Simulation summary

According to PBEsol, a substitutional Al impurity at the B site (AlB) (6-fold site) in orthorhombic B$_4$Fe (No. 58) (1 out of 32) has a density of states within about 0.4 eV of the Fermi level of 0.352 states/eV per atom.
At the rVV10 level, a substitutional Nb impurity at the Ti site (NbTi) (next to 3 Se and 3 Te) in trigonal Pd$_3$Se$_2$Te$_8$Ti$_2$ (No. 156) (1 out of 6) shows a density of states within about 0.4 eV of the Fermi level of 0.668 states/eV per atom.
At the vdW-DF2 level, AuCu4Sn (F-43m) shows a density of states within about 0.4 eV of the Fermi level of 0.399 states/eV per atom.
At the vdW-DF-cx level, HfNb2Cr2N5 (R3m) (remark: doubtful: the cells may differ in a second way, such as a distortion that only some of them made, so their differences needn't come from the stated change) shows a density of states within about 0.4 eV of the Fermi level of 0.450 states/eV per atom and a spin polarisation near the Fermi level of 11.91 %.
At the PBEsol level, a neutral vacancy on the Si sublattice (VSi) in monoclinic ordered Sn$_{0.25}$Ge$_{0.625}$Si$_{0.125}$ (No. 8) (supercell size: 32 atoms) (remark: doubtful: it relaxed to a cell whose proportions differ from the given one's by over 8%) shows a density of states within about 0.4 eV of the Fermi level of 0.204 states/eV per atom.
According to PBEsol, orthorhombic ordered V$_3$W$_{0.5}$Mo$_{0.5}$ (No. 38) has a density of states within about 0.4 eV of the Fermi level of 1.258 states/eV per atom.
According to PBEsol, a neutral Ga-on-Ru antisite (14-fold site) in Zr3Ru4Ga (R-3m) (32-atom cell) has a density of states within about 0.4 eV of the Fermi level of 0.346 states/eV per atom.
According to r2SCAN+rVV10+SOC, orthorhombic AlCo$_2$Zr$_2$ (No. 71) has a density of states within about 0.4 eV of the Fermi level of 0.837 states/eV per atom.
According to r²SCAN, a neutral vacancy on the Ru sublattice (VRu) (12-fold site) in hexagonal As$_4$Ru$_6$Y (No. 187) (supercell size: 33 atoms) has a density of states within about 0.4 eV of the Fermi level of 0.548 states/eV per atom.
According to LDA, a substitutional Hg impurity at the Zn site (HgZn) in hexagonal NTi$_2$Zn (No. 194) (25% Hg substitution) has a density of states within about 0.4 eV of the Fermi level of 0.555 states/eV per atom.
At the HSE06 level, a substitutional Ni impurity at the Cu site (NiCu) in hexagonal As$_2$AuBa$_2$Cu (No. 187) (1 out of 4) shows a density of states within about 0.4 eV of the Fermi level of 0.147 states/eV per atom.
At the LDA level, TiCrAs (P-62m) shows a density of states within about 0.4 eV of the Fermi level of 0.745 states/eV per atom.
According to r²SCAN, a substitutional C impurity at the B site (CB) in tetragonal B$_2$FeW$_2$ (No. 127) (1 out of 12) has a density of states within about 0.4 eV of the Fermi level of 0.423 states/eV per atom, a spin polarisation near the Fermi level of -4.73 %, a net spin moment of the cell of 12.52 μB and a largest spin moment on one atom of 2.026 μB.
According to PBEsol, monoclinic Mo$_6$Nb (No. 12) has a density of states within about 0.4 eV of the Fermi level of 0.566 states/eV per atom.
At the BEEF-vdW level, B20 AlPt shows a density of states within about 0.4 eV of the Fermi level of 0.245 states/eV per atom.
At the r2SCAN+SOC level, the orthorhombic AlNY$_3$ (110) surface (No. 63) (13.6 Å thin film) shows a density of states within about 0.4 eV of the Fermi level of 0.706 states/eV per atom.
At the r²SCAN level, a substitutional C impurity at the B site (CB) in monoclinic BCo$_2$Ni (No. 5) (1 out of 8) shows a density of states within about 0.4 eV of the Fermi level of 0.711 states/eV per atom, a spin polarisation near the Fermi level of -49.97 %, a net spin moment of the cell of 25.58 μB and a largest spin moment on one atom of 1.745 μB.
According to r²SCAN, Sc2Pd2Ga (Immm) has a density of states within about 0.4 eV of the Fermi level of 0.635 states/eV per atom.
At the WC level, a neutral Ta-on-Mo antisite (next to 4 Mo and 4 Ta) in Ta2Mo3 (R-3m) (35-atom cell) shows a density of states within about 0.4 eV of the Fermi level of 0.531 states/eV per atom.
At the optPBE-vdW level, orthorhombic ordered Re$_3$Fe$_3$Al$_{1.5}$Ga$_{0.5}$ (No. 42) shows a density of states within about 0.4 eV of the Fermi level of 0.963 states/eV per atom, a spin polarisation near the Fermi level of -12.21 % and a largest spin moment on one atom of 2.269 μB.
According to LDA, a neutral Ca vacancy (site 1 of 2) in Ca3MgIn12 (P4/mmm) (32-atom cell) has a density of states within about 0.4 eV of the Fermi level of 0.513 states/eV per atom.
At the LDA level, tetragonal GaNi$_6$W (No. 123) shows a density of states within about 0.4 eV of the Fermi level of 0.739 states/eV per atom.
According to rMS-RPBEl, Sc2ZrAlC (P4/mmm) has a density of states within about 0.4 eV of the Fermi level of 0.390 states/eV per atom.
At the PBEsol level, a substitutional Au impurity at the Co site (AuCo) in orthorhombic BaCoGa$_4$ (No. 51) (1 out of 4) shows a density of states within about 0.4 eV of the Fermi level of 0.390 states/eV per atom.